Formula; Space group; System; Method; Remark; Result
clean amorphous InGaZnO4 surface; -; "surface Zn atom (bonded to 3 O, and to N of the adsorbate; 1.5 Å below the adsorbate-free surface's top heavy atom) beside intact adsorbed Hf(NMe2)4, surface concentration Γ = 0.86 nm⁻²"; r2SCAN on r2SCAN+rVV10 geometries; "one small patch, and a learned potential made the glass; partly dissociated, with a bond stretched by over 18%"; "ground-state QTAIM charge of Zn 1.23 e; Bader charge of Zn with the core hole (hole charge included) 1.80 e"
wurtzite zinc monoxide; P63mc, no. 186; V_Zn-Sn_Zn associate, net charge 0 e; r²SCAN; -; "Bader charge of one Zn atom 3.5 Å from the defect center 1.28 e; Bader charge of one Zn atom 4.1 Å from the defect center 1.27 e; Bader charge of one Zn atom 4.2 Å from the defect center 1.27 e; Bader charge of one O atom 4.3 Å from the defect center -1.26 e; Zn Bader charge averaged over 2 atoms located 4.3 Å from the center of the defect 1.27 e"
cubic copper (Cu); Fm-3m, no. 225; brittle cleavage along a (111) sheet of Zn solutes occupying Cu lattice sites, 1 Zn per 4 primitive in-plane unit cells (planar density 4.52 × 10¹⁴ cm⁻²), electrically neutral cell, cleaved between layers initially 2.06 Å apart, Zn on the relaxed fracture surface; r²SCAN; -; "QTAIM atomic charge q(Zn) 0.21 e; shortest zinc-copper distance 2.531 Å; Zn height above the topmost host atom 0.14 Å"
pristine rhodium (111) substrate; -; "Zn atom (in C2H5Zn; bonded to C, and to 3 Rh of the surface) of the adsorbed product of the step ZnEt2 → ZnEt* + Et*, surface concentration Γ = 1.01 nm⁻²"; r2SCAN on r2SCAN+rVV10 geometries; the product may have lower forms; "ground-state QTAIM charge of Zn 0.56 e; Bader charge of Zn with the core hole (hole charge included) 0.89 e; screening electrons gained by the adsorbate with the core hole (Bader count, which overstates charge transfer) 0.73"
isolated Zn atom dissolved in bond-switching-generated amorphous SiO2 of standard density; -; q = 0, cell-to-cell mean; r²SCAN; the glass is a bond-switching model; "Bader charge of Zn at the highest-energy point of the migration path 0.19 e; transition-state total magnetic moment for migration 0 μB; d_min(Zn–X), X = any atom, migration saddle point 2.67 Å; strain energy of the glass at the transition state of migration 0.64 eV"
(101) face of alpha-cristobalite SiO2 carrying 4.9 hydroxyls per square nanometre as single silanols; -; "Zn atom (in Cl3HfOZn; bonded to O, and to O of the surface) of the adsorbed product of the step Zn-O-H* + HfCl4 → Zn-O-HfCl3* + HCl (earlier: ZnMe2 binds at O-H and loses Me as CH4, then H2O replaces the grafted group's Me with OH, releasing CH4), surface concentration Γ = 0.61 nm⁻²"; r2SCAN on r2SCAN+rVV10 geometries; the product may have lower forms; "ground-state QTAIM charge of Zn 1.36 e; Bader charge of Zn with the core hole (hole charge included) 1.99 e; screening electrons gained by the adsorbate with the core hole (Bader count, which overstates charge transfer) 0.23"
β-Si3N4(0001) with 6.0 NH2 and 6.0 NH per nm²; -; "Zn atom (in C2H5Zn; bonded to C, and to 2 N of the surface) of the adsorbed product of the step N-H* + ZnEt2 → N-ZnEt* + C2H6, coverage 0.67 per nm²"; r2SCAN on r2SCAN+rVV10 geometries; the product may have lower forms; "ground-state QTAIM charge of Zn 0.98 e; Bader charge of Zn with the core hole (hole charge included) 1.52 e; screening electrons gained by the adsorbate with the core hole (Bader count, which overstates charge transfer) 0.29"
borosilicate glass with four B for every 15 Si, containing one interstitial Zn atom; -; q = 0, cell-to-cell mean; r²SCAN; the glass is a bond-switching model; "Bader charge of Zn in the initial state of the migration 0.08 e; total spin moment at the initial state (IS) of the hop 0 μB; Zn nearest-neighbor distance before migration 3.54 Å; network deformation energy of the glass in the initial configuration of the diffusion hop 0.00 eV"